Calculated properties

When the reaction Mo(C6H6)* → Mo* + C6H6* on Si-terminated tetragonal MoSi2(112) is calculated with harmonic transition-state theory on rev-vdW-DF2 (remark: this method missed its lab check on barriers; only an estimate, as no saddle converged), the log10 of the forward rate constant in s⁻¹ (200 °C) is -8.8, the log10 of the forward rate constant in s⁻¹ (300 °C) is -4.8, the log10 of the forward rate constant in s⁻¹ (400 °C) is -2.0 and the log10 of the backward rate constant in s⁻¹ (300 °C, per site at unit coverages) is 10.5.
We ran harmonic transition-state theory on rev-vdW-DF2 on the CH$_2$OH* → CH$_2$* + OH* step on the Si-terminated IrSi(011) surface, indexed with b < a < c (remark: this method missed its lab check on barriers) and found that its log10 of the forward rate constant in s⁻¹ (200 °C) is 12.3, its log10 of the forward rate constant in s⁻¹ (300 °C) is 12.4, its log10 of the forward rate constant in s⁻¹ (400 °C) is 12.5 and its log10 of the backward rate constant in s⁻¹ (300 °C, per site at unit coverages) is -0.2.
We ran harmonic transition-state theory on rev-vdW-DF2 on the reaction CH3CHOH* → CH3CHO* + H* on Ir(111) (remark: this method missed its lab check on barriers) and found that its log10 of the forward rate constant in s⁻¹ (200 °C) is 7.4, its log10 of the forward rate constant in s⁻¹ (300 °C) is 8.4, its log10 of the forward rate constant in s⁻¹ (400 °C) is 9.1 and its log10 of the backward rate constant in s⁻¹ (300 °C, per site at unit coverages) is 7.2.
We ran harmonic transition-state theory on optB88-vdW//rev-vdW-DF2 on the elementary step cyclo[C(CHCH$_2$)CHCHCHCH]* ⟶ cyclo[C(CCH$_2$)CHCHCHCH]* + H* on the Ru/Si-terminated (110) facet of RuSi in the CsCl structure (remark: the same calculation in rev-vdW-DF2 missed its lab check on barriers; the barrier may be too low, as DFT didn't follow the whole path) and found that its log10 of the forward rate constant in s⁻¹ (200 °C) is -0.6, its log10 of the forward rate constant in s⁻¹ (300 °C) is 1.8, its log10 of the forward rate constant in s⁻¹ (400 °C) is 3.6 and its log10 of the backward rate constant in s⁻¹ (300 °C, per site at unit coverages) is 6.1.
When the reaction Al(N(CH3)2)(hfac)* → Al(hfac)* + N(CH3)2* on Al-terminated θ-CuAl2(001) (hfac: hexafluoroacetylacetonate) is calculated with harmonic transition-state theory on optB88-vdW//rev-vdW-DF2 (remark: the same calculation in rev-vdW-DF2 missed its lab check on barriers; the barrier may be far too high, as the path may not begin at the reactant's lowest pose), the log10 of the forward rate constant in s⁻¹ (200 °C) is -1.3, the log10 of the forward rate constant in s⁻¹ (300 °C) is 1.3, the log10 of the forward rate constant in s⁻¹ (400 °C) is 3.1 and the log10 of the backward rate constant in s⁻¹ (300 °C, per site at unit coverages) is 9.3.
We ran harmonic transition-state theory on rev-vdW-DF2 on the loss of one F atom from adsorbed SiF$_2$CH$_3$ to the Ni/Si-terminated NiSi(111) surface, leaving SiFCH$_3$* and F* (remark: this method missed its lab check on barriers) and found that its log10 of the forward rate constant in s⁻¹ (200 °C) is 6.1, its log10 of the forward rate constant in s⁻¹ (300 °C) is 7.2, its log10 of the forward rate constant in s⁻¹ (400 °C) is 7.9 and its log10 of the backward rate constant in s⁻¹ (300 °C, per site at unit coverages) is 4.6.
When the reaction BHBr* → BH* + Br* on Mo(110) is calculated with harmonic transition-state theory on rev-vdW-DF2 (remark: this method missed its lab check on barriers), the log10 of the forward rate constant in s⁻¹ (200 °C) is 11.4, the log10 of the forward rate constant in s⁻¹ (300 °C) is 11.6, the log10 of the forward rate constant in s⁻¹ (400 °C) is 11.7 and the log10 of the backward rate constant in s⁻¹ (300 °C, per site at unit coverages) is 3.7.
We ran harmonic transition-state theory on optB88-vdW//rev-vdW-DF2 on the surface reaction Ta(NH$_2$)Cl$_5$(ads) + H(ads) → Ta(NH$_2$)Cl$_4$(ads) + HCl(ads) on N-terminated ε-TaN(10$\bar{1}$1) (remark: the same calculation in rev-vdW-DF2 missed its lab check on barriers; only an estimate, as no saddle converged; a reactant or product has no intact minimum) and found that its log10 of the forward rate constant in s⁻¹ (200 °C, per site at unit coverages) is -24.3, its log10 of the forward rate constant in s⁻¹ (300 °C, per site at unit coverages) is -17.6 and its log10 of the forward rate constant in s⁻¹ (400 °C, per site at unit coverages) is -13.0.
When TiCl$_4$(ad) + H(ad) → TiCl$_3$(ad) + HCl(ad) on TiSi$_2$(021) (C49 phase, Si termination, a < c < b) is calculated with harmonic transition-state theory on r2SCAN+rVV10//rev-vdW-DF2 (remark: the same calculation in rev-vdW-DF2 missed its lab check on barriers; the path may rise further; only an estimate, as no saddle converged), the log10 of the forward rate constant in s⁻¹ (200 °C, per site at unit coverages) is 5.5, the log10 of the forward rate constant in s⁻¹ (300 °C, per site at unit coverages) is 6.7 and the log10 of the forward rate constant in s⁻¹ (400 °C, per site at unit coverages) is 7.5.
We ran harmonic transition-state theory on rev-vdW-DF2 on the reaction Ru(tmm)(CO)3* → Ru(CH2C(CH)CH2)(CO)3* + H* on Al-terminated RuAl(100) precovered with 1.9 tmm per nm² (1.61 nm² cell, tmm: trimethylenemethane) (remark: this method missed its lab check on clean surfaces' barriers; may be too fast, as any rise to the separated fragments isn't counted) and found that its log10 of the forward rate constant in s⁻¹ (200 °C) is 2.5, its log10 of the forward rate constant in s⁻¹ (300 °C) is 4.4 and its log10 of the forward rate constant in s⁻¹ (400 °C) is 5.7.
We ran harmonic transition-state theory on RPBE//rev-vdW-DF2 on the surface reaction CCC_ads → C2_ads + C$_{ads}$ at the Si-terminated (111) surface of NiSi$_2$ (remark: the surface itself rearranges) and found that its log10 of the forward rate constant in s⁻¹ (200 °C) is -7.1, its log10 of the forward rate constant in s⁻¹ (300 °C) is -3.6, its log10 of the forward rate constant in s⁻¹ (400 °C) is -1.2 and its log10 of the backward rate constant in s⁻¹ (300 °C, per site at unit coverages) is 4.1.
We ran harmonic transition-state theory on RPBE//rev-vdW-DF2 on CHCO(a) → CHC(a) + O(a) on the Cu(111) facet and found that its log10 of the forward rate constant in s⁻¹ (200 °C) is -16.5, its log10 of the forward rate constant in s⁻¹ (300 °C) is -11.6, its log10 of the forward rate constant in s⁻¹ (400 °C) is -8.1 and its log10 of the backward rate constant in s⁻¹ (300 °C, per site at unit coverages) is 1.5.
When the SiH$_3$SiH$_2$SiH$_2$* → SiH$_3$SiH$_2$* + SiH$_2$* step on the Si-terminated PtSi(011) surface, indexed with b < a < c is calculated with harmonic transition-state theory on RPBE//rev-vdW-DF2, the log10 of the forward rate constant in s⁻¹ (200 °C) is 3.4, the log10 of the forward rate constant in s⁻¹ (300 °C) is 4.9, the log10 of the forward rate constant in s⁻¹ (400 °C) is 6.0 and the log10 of the backward rate constant in s⁻¹ (300 °C, per site at unit coverages) is 3.0.
We ran harmonic transition-state theory on rev-vdW-DF2 on splitting of chemisorbed SiCl$_3$I into adsorbed SiCl$_2$I and a chlorine adatom on Si-terminated Mo$_3$Si(110) (remark: this method missed its lab check on barriers; an adsorbed state has a lower form, perhaps behind a barrier; DFT didn't follow the whole path) and found that its log10 of the forward rate constant in s⁻¹ (200 °C) is 11.5, its log10 of the forward rate constant in s⁻¹ (300 °C) is 11.7 and its log10 of the forward rate constant in s⁻¹ (400 °C) is 11.8.
We ran harmonic transition-state theory on r2SCAN+rVV10//rev-vdW-DF2 on the reaction CH3C* → CH3* + C* on Si-terminated tetragonal WSi2(112) (remark: the same calculation in rev-vdW-DF2 missed its lab check on barriers) and found that its log10 of the forward rate constant in s⁻¹ (200 °C) is -11.8, its log10 of the forward rate constant in s⁻¹ (300 °C) is -7.4 and its log10 of the forward rate constant in s⁻¹ (400 °C) is -4.3.
We ran harmonic transition-state theory on rev-vdW-DF2 on the reaction Al(Me-amd)(CH3)* → Al(CH3)* + Me-amd* on Ru(0001) (Me-amd: N,N'-dimethylacetamidinate) (remark: this method missed its lab check on barriers) and found that its log10 of the forward rate constant in s⁻¹ (200 °C) is 9.3, its log10 of the forward rate constant in s⁻¹ (300 °C) is 10.1, its log10 of the forward rate constant in s⁻¹ (400 °C) is 10.6 and its log10 of the backward rate constant in s⁻¹ (300 °C, per site at unit coverages) is 9.2.
When the reaction Al(EtCp)* → Al* + (EtCp)* on Al/Ni-terminated NiAl(110) is calculated with harmonic transition-state theory on rev-vdW-DF2 (remark: this method missed its lab check on barriers), the log10 of the forward rate constant in s⁻¹ (200 °C) is -4.9, the log10 of the forward rate constant in s⁻¹ (300 °C) is -1.7, the log10 of the forward rate constant in s⁻¹ (400 °C) is 0.5, the log10 of the backward rate constant in s⁻¹ (300 °C, per site at unit coverages) is 9.6 and the log10 of the reaction probability per collision from the gas (300 °C) is 0.0.
When Ir(CH$_3$CH(CH$_2$)CH$_3$)(CO)$_3$* + H* → Ir(CO)$_3$* + CH$_3$CH(CH$_3$)CH$_3$* on the Al/Ir-terminated IrAl(110) surface is calculated with harmonic transition-state theory on RPBE//rev-vdW-DF2, the log10 of the forward rate constant in s⁻¹ (200 °C, per site at unit coverages) is 2.0, the log10 of the forward rate constant in s⁻¹ (300 °C, per site at unit coverages) is 3.9, the log10 of the forward rate constant in s⁻¹ (400 °C, per site at unit coverages) is 5.2 and the log10 of the backward rate constant in s⁻¹ (300 °C, per site at unit coverages) is -1.7.
We ran harmonic transition-state theory on optB88-vdW//rev-vdW-DF2 on the reaction Ti(CH3CH(CH3)O)3(NH)* → Ti(CH3CH(CH3)O)3N* + H* on N/Ti-terminated TiN(100) (remark: the same calculation in rev-vdW-DF2 missed its lab check on barriers) and found that its log10 of the forward rate constant in s⁻¹ (200 °C) is -2.7, its log10 of the forward rate constant in s⁻¹ (300 °C) is 0.0, its log10 of the forward rate constant in s⁻¹ (400 °C) is 1.9 and its log10 of the backward rate constant in s⁻¹ (300 °C, per site at unit coverages) is 6.9.
We ran harmonic transition-state theory on RPBE//rev-vdW-DF2 on the elementary step Al(CH$_3$CH(CH$_2$)CH$_3$)2(Me-amd)* → Al(CH$_3$CH(CH$_2$)CH$_3$)(Me-amd)* + CH$_3$CH(CH$_2$)CH$_3$* over Al$_3$Sc(111) with mixed Al/Sc termination (Me-amd: N,N'-dimethylacetamidinate) (remark: the reactant is unbound in this method, so this means little) and found that its log10 of the forward rate constant in s⁻¹ (200 °C) is 2.3, its log10 of the forward rate constant in s⁻¹ (300 °C) is 4.0 and its log10 of the forward rate constant in s⁻¹ (400 °C) is 5.3.
When the fragmentation of surface-bound Mo(NH$_2$)(OH) into surface-bound Mo(NH$_2$) and OH on the (001) face of beta-Mo$_2$N terminated by molybdenum and nitrogen is calculated with harmonic transition-state theory on rev-vdW-DF2 (remark: this method missed its lab check on barriers; the program warned about an electronic state), the log10 of the forward rate constant in s⁻¹ (200 °C) is -2.5, the log10 of the forward rate constant in s⁻¹ (300 °C) is 0.2, the log10 of the forward rate constant in s⁻¹ (400 °C) is 2.1 and the log10 of the backward rate constant in s⁻¹ (300 °C, per site at unit coverages) is 9.4.
We ran harmonic transition-state theory on RPBE//rev-vdW-DF2 on the reaction Mo(N(CH3)2)2* + H* → Mo(N(CH3)2)* + HN(CH3)2* on Si-terminated Mo5Si3(110) (remark: the saddle is only one stage's, and another may be higher; DFT didn't follow the whole path) and found that its log10 of the forward rate constant in s⁻¹ (200 °C, per site at unit coverages) is 4.2, its log10 of the forward rate constant in s⁻¹ (300 °C, per site at unit coverages) is 5.9, its log10 of the forward rate constant in s⁻¹ (400 °C, per site at unit coverages) is 7.1 and its log10 of the backward rate constant in s⁻¹ (300 °C, per site at unit coverages) is 5.1.
We ran harmonic transition-state theory on optB88-vdW//rev-vdW-DF2 on the reaction CHCHCCHCHC* → CCHCHC* + C2H2* on Co(0001) (remark: the same calculation in rev-vdW-DF2 missed its lab check on barriers) and found that its log10 of the forward rate constant in s⁻¹ (200 °C) is 4.7, its log10 of the forward rate constant in s⁻¹ (300 °C) is 6.2, its log10 of the forward rate constant in s⁻¹ (400 °C) is 7.2 and its log10 of the backward rate constant in s⁻¹ (300 °C, per site at unit coverages) is 3.6.
We ran harmonic transition-state theory on optB88-vdW//rev-vdW-DF2 on Zn(C$_2$H$_5$)F* dissociation into ZnF* and C$_2$H$_5$* on Rh(111) (remark: the same calculation in rev-vdW-DF2 missed its lab check on barriers; the saddle is mainly another motion than the bond's breaking) and found that its log10 of the forward rate constant in s⁻¹ (200 °C) is 9.6, its log10 of the forward rate constant in s⁻¹ (300 °C) is 10.1, its log10 of the forward rate constant in s⁻¹ (400 °C) is 10.4, its log10 of the backward rate constant in s⁻¹ (300 °C, per site at unit coverages) is 4.9 and its log10 of the reaction probability per collision from the gas (300 °C) is 0.0.
We ran harmonic transition-state theory on optB88-vdW//rev-vdW-DF2 on the reaction SiH2I2* → SiHI2* + H* on Si-terminated ZrSi2(021) (axes c < a < b) (remark: the same calculation in rev-vdW-DF2 missed its lab check on barriers; no saddle, as the path falls straight to the products; further bonds break past the saddle) and found that its log10 of the forward rate constant in s⁻¹ (200 °C) is 11.2, its log10 of the forward rate constant in s⁻¹ (300 °C) is 11.4, its log10 of the forward rate constant in s⁻¹ (400 °C) is 11.5, its log10 of the backward rate constant in s⁻¹ (300 °C, per site at unit coverages) is 1.4 and its log10 of the reaction probability per collision from the gas (300 °C) is -0.1.
We ran harmonic transition-state theory on RPBE//rev-vdW-DF2 on SiH$_4$(ads) → SiH$_3$(ads) + H(ads) on Si-terminated RhSi(011) (MnP type, axes b < a < c) (remark: the reactant is unbound in this method, so this means little) and found that its log10 of the forward rate constant in s⁻¹ (200 °C) is 12.5, its log10 of the forward rate constant in s⁻¹ (300 °C) is 12.6 and its log10 of the forward rate constant in s⁻¹ (400 °C) is 12.7.
We ran harmonic transition-state theory on rev-vdW-DF2 on the conversion of SiH$_4$* and Cl* to SiH$_3$* and HCl* on the Si-terminated (210) facet of TiSi (unit cell with b < c < a) (remark: this method missed its lab check on barriers; only an estimate, as no saddle converged) and found that its log10 of the forward rate constant in s⁻¹ (200 °C, per site at unit coverages) is 0.2, its log10 of the forward rate constant in s⁻¹ (300 °C, per site at unit coverages) is 2.7, its log10 of the forward rate constant in s⁻¹ (400 °C, per site at unit coverages) is 4.5 and its log10 of the backward rate constant in s⁻¹ (300 °C, per site at unit coverages) is 12.0.
We ran harmonic transition-state theory on RPBE//rev-vdW-DF2 on AlH$_3$(N(CH$_3$)$_3$)* → AlH$_3$* + N(CH$_3$)$_3$* on the Al-terminated Al$_3$Ti(110) surface and found that its log10 of the forward rate constant in s⁻¹ (200 °C) is 8.6, its log10 of the forward rate constant in s⁻¹ (300 °C) is 9.4, its log10 of the forward rate constant in s⁻¹ (400 °C) is 10.0, its log10 of the backward rate constant in s⁻¹ (300 °C, per site at unit coverages) is 7.9 and its log10 of the reaction probability per collision from the gas (300 °C) is -3.2.
When NHNH* → 2 NH* on Ni(111) is calculated with harmonic transition-state theory on RPBE//rev-vdW-DF2, the log10 of the forward rate constant in s⁻¹ (200 °C) is 7.8, the log10 of the forward rate constant in s⁻¹ (300 °C) is 8.7, the log10 of the forward rate constant in s⁻¹ (400 °C) is 9.4, the log10 of the backward rate constant in s⁻¹ (300 °C, per site at unit coverages) is -6.7 and the log10 of the reaction probability per collision from the gas (300 °C) is -0.8.